Simulation summary

MACE-MPA-0 (machine-learned potential) predicts that CMo$_{3}$N$_{3}$Ti (No. 156) has a compression modulus of 347 GPa.

PBEsol predicts that Al-site Hg in AlAsGa$_{3}$P$_{2}$Sb (No. 39) (1 out of 4) has a length of lattice vector a of 8.057 Å, a length of lattice vector b of 7.913 Å, a c of 11.49 Å, a ⟨d⟩ from the doped site to its 4 NNs of 2.530 Å and a ΔV/V (per-atom volumes) of 0.916 %.

r²SCAN predicts that Cu$_{3}$AgO$_{2}$ (copper silver oxide) (No. 166) (remark: doubtful: the cell and its end members may not have kept one structure) has a Cu$_{2}$O–Ag$_{2}$O mixing energy (Pn-3m endmembers as reference) of -35.15 meV/atom.

PET-OMat-S (machine-learned potential) gives Bi$_{2}$Ge$_{2}$Te$_{5}$ (No. 8) a mean atomic volume of 34.2 A^3/atom.

r²SCAN gives O$_{8}$SiZr$_{3}$ (No. 215) a length of lattice vector a of 5.034 Å.

PBEsol predicts that the (100) surface of TiTaS2 (Imm2) (4.9 Å film) has a density of states within about 0.2 eV of the Fermi energy of 0.537 states/eV per atom.

PBEsol gives O-site N in scheelite-type calcium molybdate (doped with 12.5% nitrogen) a total spin moment per cell of 1 Bohr magnetons and a largest local magnetic moment (spin contribution) of 0.622 Bohr magnetons.

PBE gives the (001) surface of alpha-cristobalite SiO2 (P41212) (5.3 Å film) a theoretical E$_{gap}$ of 3.35 eV. Experimentally, bulk SiO2 (phase not stated) has a band gap of 9.0 eV (300 K).

PBE+D3(BJ) predicts that a neutral C vacancy defect in beta-silicon carbide (54-site supercell, μ_C at the C-rich limit) (remark: doubtful: it includes the strain energy of another functional's geometry) has an E$_{form}$ of 4.57 eV.

r²SCAN predicts that the (110) surface plane of Co-Pt-Ni compound CoPtNi (No. 107) (9.3 Å thick film) has a magnetization M of 1.03 μB per atom.

PBEsol predicts that the (11-20) dimolybdenum nitride surface (No. 166) (4.4 Å thick film) (remark: doubtful: it includes the strain energy of another functional's geometry) has a specific surface energy of 3.00 J/m^2.

PBE gives a neutral Na vacancy defect in CrNaSSe (No. 160) (28-site supercell, all Δμ = 0 relative to the elemental phases) an E$_{form}$ of 1.96 eV.